First-principles data

## cubic Mo (No. 229), W_Mo–F_Mo pair (with F off-center), separated by 3.44 Å, their lattice sites by 2.73 Å, no host atom adjacent to both, 5 Mo around F, 108-site supercell
PBEsol on rescaled r2SCAN geometries results
remark: the same calculation in r2SCAN missed its lab check on indium's pairs in Cu and Ag; may include binding to the vacancy beside F
binding energy (positive if they attract): -0.043 eV